First-principles data

formula; symmetry; case; theory; result
HfNaCsO3; Cmcm; -; r²SCAN; "rms displacement of Cs along the a axis at 298 K 0.120 Å; √⟨u_b²⟩ of Cs at 298 K 0.129 Å; u_rms,∥c(Cs, 298 K) 0.115 Å; rms displacement of Na along the a axis at 298 K 0.112 Å; √⟨u_b²⟩ of Na at 298 K 0.113 Å; u_rms,∥c(Na, 298 K) 0.119 Å"
ordered Ga1.5Al0.5O3; P-1; Al 2p3/2 core level; HSE06; EB measured from E_VBM 71.07 eV